Simulation summary

tetragonal Ag4CuZn5 (P4/mmm), (110) surface plane, 6.3 Å film | DFT-PBEsol | density of states N(E) averaged over approximately E_F ± 0.2 eV 0.355 states/eV per atom
rhombohedral Au6AgSn8 (R-3), (11-20) surface plane, 8.1 Å film | HISS (remark: doubtful) | density of states N(E) averaged over approximately E_F ± 0.2 eV 0.321 states/eV per atom
monoclinic Y6AsBi3Sb2 (C2) | SevenNet-l3i5 (machine-learned potential) | atomic volume 30 A^3/atom
YAgHfS4 (Imma) | TPSS | calculated widest band gap in the vicinity of the Fermi level 0.819 eV | calculated energy gap between occupied and unoccupied states 0.819 eV
PdAu3Sn6 (P21/c) | DFT-PBEsol | density of states N(E) averaged over approximately E_F ± 0.4 eV 0.381 states/eV per atom
triclinic LiMnAsO5 (P-1), neutral vacant Li site (Va(Li)), 32-atom cell | DFT (r2SCAN) | total spin moment m_s of the cell 1 μ_B | highest spin magnetic moment among all atomic sites 2.687 μ_B
monoclinic Ca3MgGe8O20 (Pm) | SevenNet-0 (machine-learned potential) | ΔH_mix relative to CaGe2O5 (Pbam) and MgGe2O5 (Pbam) 3.685 meV/atom
hexagonal cesium vanadium trichloride | hybrid DFT (HSE06) (remark: not the ground state) | magnetic moment 0.6 μB/atom
cubic dimagnesium carbide (Fm-3m), substitutional Sn impurity at the Mg site (Sn(Mg)), 1 in 32 | hybrid DFT (HSE06) | calculated widest band gap in the vicinity of the Fermi level 1.255 eV | calculated energy gap between occupied and unoccupied states 0.000 eV
orthorhombic CoGa2Al6 (Immm), (001) surface plane, 12.4 Å film | DFT-PBEsol (remark: doubtful: the k-mesh, or the interpolation on it, may be too coarse) | WF 4.5 eV
monoclinic Ga5AlAs2Sb4 (Pm) | MACE-MPA-0+D3(BJ) (machine-learned potential) | isotropic shear modulus μ (Hill approximation) 26.84 GPa | Young's modulus (Voigt–Reuss–Hill average) 69.59 GPa | Poisson's ratio (Hill) 0.296 | Vickers hardness (empirical model) 4.053 GPa
rhombohedral BeHgS2 (R3m), substitutional Al impurity at the Hg site (Al(Hg)), 1 in 13 | PBEsol+D3(BJ) | calculated widest band gap in the vicinity of the Fermi level 0.829 eV | calculated energy gap between occupied and unoccupied states 0.000 eV